Calculated properties

monoclinic HfO2 (P21/c), Zr_Hf–Ca_Hf, charge -1, spin 1/2, about C1 symmetry, nucleus: Hf with 7 O at 1.97 to 2.27 Å, 2.12 Å from the atom with the most spin by DD-PBE0 on HSE06 geometries (remark: this charge is never the stable one; the isotropic part lacks core polarization) → isotropic ¹⁷⁷Hf hyperfine coupling a -22.1 MHz, axial ¹⁷⁷Hf hyperfine coupling b (A∥ = a + 2b) 1.74 MHz